Calculated properties

crystal & case & functional & remark & result \\
\hline
adlayer of SiH on the Si-terminated (111) surface of C54 TiSi$_2$ & 1.36 nm² cell & rev-vdW-DF2 & not checked against measurements; lies above a mixture of thinner and denser layers in rev-vdW-DF2 & adlayer formation energy per adsorbate at 4.4/nm², with gaseous SiH$_4$ and H$_2$ as reference states -0.36 eV \\
an adlayer of SiH3 on Ru(10-11) & 0.93 nm² cell & rev-vdW-DF2 & at best metastable in rev-vdW-DF2 & adlayer formation energy per adsorbate at 1.1/nm², with gaseous SiH$_4$ and H$_2$ as reference states -2.59 eV; adlayer formation energy per adsorbate at 2.2/nm², with gaseous SiH$_4$ and H$_2$ as reference states -2.55 eV; adlayer formation energy per adsorbate at 3.2/nm², with gaseous SiH$_4$ and H$_2$ as reference states -2.50 eV; adlayer formation energy per adsorbate at 4.3/nm², with gaseous SiH$_4$ and H$_2$ as reference states -2.45 eV; adlayer formation energy per adsorbate at 5.4/nm², with gaseous SiH$_4$ and H$_2$ as reference states -2.26 eV; adlayer formation energy per adsorbate at 6.5/nm², with gaseous SiH$_4$ and H$_2$ as reference states -1.77 eV \\